Calculated properties

monoclinic iron(III) phosphate [No. 14] by r²SCAN+U → ΔH_f -2.19 eV per atom; vs observed: FePO4 (phase not stated): formation enthalpy = -1297 kJ/mol, or -2.24 eV/atom